Simulation summary

Task: estimate the r2SCAN with HSE06 band edges result for Na on Al's site in α-Al2O3 [R-3c] (remark: further charges may be stable).
Answer: zero-phonon line for electron capture in charge state -1 5.57 eV, lattice relaxation energy for electron capture by the -1 charge state 1.48 eV, average phonon energy for electron capture in charge state -1 86 meV, Huang–Rhys factor S (lower bound, electron capture, q = -1) 17.3, classical barrier for nonradiative electron capture in the -1 charge state 2.83 eV and photoluminescence peak energy for radiative recombination of a conduction-band electron with the defect in charge state -1 4.09 eV

Task: estimate the r²SCAN result for Sn₂ZnCdCu₄S₈ (102) [P-42m] (top layer S, then Cu₂ZnSnS₂, from the bulk band edges).
Answer: electron affinity 5.18 eV

Q: What does r²SCAN give for the (001) surface of FeSnRuO6 [P42nm] (ending in half a plane of FeO2 over RuO2 and, on the other side, ending in half a plane of FeO2 over SnO2)?
A: The mean E_surf is 1.70 J m⁻² and the average isotropic surface stress (positive = tensile) is 0.6 N/m.

Task: estimate the r2SCAN with HSE06 band edges result for As on the Zn site (AsZn) in alpha-Zn₂BaAs₂ [Pnma] (Wyckoff 4c, x = 0.05, y = 0.25, z = 0.62, in the chemical potential limit that most favors the defect).
Answer: defect formation energy of the +1 charge state for E_F at the valence band edge 1.34 eV, defect formation energy of the 0 charge state for E_F at the valence band edge 1.61 eV and defect formation energy of the -1 charge state for E_F at the valence band edge 1.99 eV

Task: estimate the r2SCAN+rVV10 with HSE06 band edges result for a Ni vacancy (VNi) in CdI2-type NiO₂ (remark: further charges may be stable).
Answer: E(+1/0) - E_VBM 1.37 eV, donor ionization energy (+1/0) 1.11 eV, acceptor ionization energy (0/−1) 1.72 eV, E_CBM - E(0/−1) 0.76 eV, E(−1/−2) - E_VBM 2.18 eV and E_CBM - E(−1/−2) 0.30 eV

Task: estimate the r²SCAN result for a neutral Co vacancy in Mn7Co [Im-3m] (Co-rich).
Answer: energy of formation with atoms fixed at their unrelaxed positions 1.49 eV and variation of the total magnetic moment -0.3 Bohr magnetons

Task: estimate the r²SCAN result for the (10-10) surface of Sc5Sn3 [P63/mcm] (ending in Sn over Sc).
Answer: displacement of surface tin atoms away from the middle of the slab 0.05 angstrom

Q: What does r2SCAN with HSE06 band edges give for interstitial Te (Teᵢ) in CaTe₂O₅ [P2₁/c]?
A: The no. of unpaired electrons for defect charge +4 is 0.00, the no. of unpaired electrons for defect charge +2 is 0.00, the no. of unpaired electrons for defect charge 0 is 0.00, the no. of unpaired electrons for defect charge -1 is 1 and the no. of unpaired electrons for defect charge -2 is 0.00.

Q: What does r2SCAN with HSE06 band edges give for interstitial O (Oᵢ) in indium titanium oxide In₂Ti₂O₇ [C2/m] (remark: further charges may be stable)?
A: The 0–0 transition energy for hole capture starting from charge state -2 is 2.64 eV, the reorganisation energy λ for hole capture by a centre of charge -2 is 1.39 eV, the mean phonon energy ħω for hole capture at q = -2 is 34 meV, the lower bound to the Huang-Rhys S factor for hole capture at a centre in charge state -2 is 40.5, the classical hole capture barrier from the configuration coordinate diagram (initial charge -2) is 0.28 eV and the luminescence band maximum for radiative capture of a hole by the defect with charge -2 is 1.25 eV.

Q: What does r2SCAN with HSE06 band edges give for interstitial Sr (Srᵢ) in SrO₂H₂ [Pnma] (remark: further charges may be stable)?
A: The no. of unpaired electrons for defect charge +2 is 0.00, the no. of unpaired electrons for defect charge +1 is 1 and the no. of unpaired electrons for defect charge 0 is 0.00.

Q: What does DD-RSH-CAM give for interstitial Cu (Cuᵢ) in 2H β-CuSCN?
A: The E(+1/−1) - E_VBM is 2.38 eV, the E_CBM - E(+1/−1) is 2.12 eV, the E(−1/−2) - E_VBM is 2.98 eV, the E_CBM - E(−1/−2) is 1.52 eV, the E(−2/−3) - E_VBM is 4.38 eV and the E_CBM - E(−2/−3) is 0.12 eV.

Q: What does r²SCAN give for the calcium ruthenium oxide Ca₄Ru₂O₉ [P2₁/c]?
A: The mean atomic volume is 12.2 A^3/atom.

Q: What does r2SCAN with HSE06 band edges give for a Ba vacancy (VBa) in Ruddlesden–Popper Zr₂Ba₃O₇ (at (0, 0, 0.19), Wyckoff 4e, for the growth condition that minimizes the defect's E_f)?
A: The energy of defect formation with the Fermi level at the gap centre is 0.96 eV.

Q: What does r²SCAN give for α-Cu₃As₂O₈ (010) [P2₁/c] (top layer 2 O, then Cu)?
A: The local moment on the copper atoms nearest the surface is 0.63 Bohr magnetons.

Task: estimate the r2SCAN+rVV10 result for UNBr [P4/nmm].
Answer: d_interlayer (bulk) 7.59 angstrom and closest interlayer contact distance 3.54 angstrom

Task: estimate the r²SCAN result for electron self-trapping in silver hafnium fluoride Ag₂HfF₆ [P-62m].
Answer: level position below the CBM 1.15 eV and lattice deformation energy 1.15 eV

Q: What does r²SCAN give for the (010) surface plane of EuPdTl₂ intermetallic [Cmcm] (top layer Eu, then 2 Tl)?
A: The displacement of surface europium atoms away from the middle of the slab is -0.32 angstrom.

Q: What does r2SCAN with HSE06 band edges give for Mg on La's site in La2ZnTiO6 [P21/c] (in the growth that favours it most)?
A: The defect formation energy of the +1 charge state for E_F at the valence band edge is 2.37 eV and the defect formation energy of the -1 charge state for E_F at the valence band edge is 3.60 eV.

Task: estimate the HSE06 result for the (110) surface of tetragonal TlS [I4/mcm] (ending in half a plane of Tl over S, from the bulk band edges).
Answer: E_vac − E_VBM 4.66 eV

Q: What does r2SCAN+rVV10 with HSE06 band edges give for La substituting for Hg (LaHg) in mercury cadmium sulfide HgCd₂S₃ [Cc] (in the growth limit that most favours this defect) (remark: further charges may be stable)?
A: The energy of defect formation with the Fermi level at the gap centre is 0.98 eV.

Q: What does r²SCAN give for fergusonite NbLaO₄ (010) (top layer 2 O, then La, from the bulk band edges)?
A: The E_vac − E_VBM is 7.15 eV.

Q: What does r2SCAN with HSE06 band edges give for Fe substituting for Mg (FeMg) in ordered Mg₀.₅Hg₀.₅S [P3m1]?
A: The no. of unpaired electrons for defect charge +1 is 5 and the no. of unpaired electrons for defect charge 0 is 4.

Q: What does r²SCAN give for UAsP (001) [P4/nmm] (top layer P, then U)?
A: The electron work function is 4.88 eV.

Q: What does r²SCAN give for the (10-11) surface of Hf4C3N [R-3m] (ending in half a plane of N over Hf)?
A: The surface energy per unit area is 4.02 J m⁻².

Q: What does r2SCAN+rVV10 with HSE06 band edges give for N substituting for Te (NTe) in copper aluminum telluride CuAlTe₂ [I-42d] (in the growth limit that most favours this defect)?
A: The defect formation energy of the 0 charge state for E_F at the valence band edge is 3.25 eV and the defect formation energy of the -1 charge state for E_F at the valence band edge is 3.31 eV.

Task: estimate the HSE06 result for the (010) surface plane of barium strontium zirconium oxide BaSr₃Zr₄O₁₂ [Pm] (top layer BaSrO₂, then O, from the bulk band edges).
Answer: electron affinity -0.38 eV

Task: estimate the r²SCAN result for a neutral Mg vacancy (VMg) in MgB₉N [R-3m] (magnesium chemical potential at its upper limit).
Answer: energy of formation with atoms fixed at their unrelaxed positions 3.65 eV

Q: What does r²SCAN give for the (110) surface plane of scandium aluminum oxide Sc₃AlO [Pm-3m] (top layer 2 Sc, then ScAlO)?
A: The electron work function is 3.01 eV.

Q: What does DD-RSH-CAM give for a S vacancy (VS) in copper scandium sulfide CuScS₂ [P3m1] (Wyckoff 1c, x = 2/3, y = 1/3, z = 0.14) (remark: further charges may be stable)?
A: The E(+2/0) - E_VBM is 0.80 eV and the E_CBM - E(+2/0) is 1.47 eV.

Q: What does r²SCAN give for a neutral O vacancy (VO) in bismuth oxide BiO₂ [C2/c] (8f site at (0.09, 0.08, 0.98), O-rich conditions)?
A: The energy of formation with atoms fixed at their unrelaxed positions is 2.81 eV and the variation of the total magnetic moment is 0.0 Bohr magnetons.

Task: estimate the HSE06 result for N on Te's site in Ag2Ga2TeSe3 [C2].
Answer: acceptor ionization energy (0/−1) 0.04 eV and E_CBM - E(0/−1) 1.33 eV

Q: What does r2SCAN with HSE06 band edges give for H at an interstitial site (Hᵢ) in Cu₃Ag₃P₂S₈ [P1] (in the growth limit that most favours this defect)?
A: The energy of defect formation with the Fermi level at the gap centre is 1.84 eV.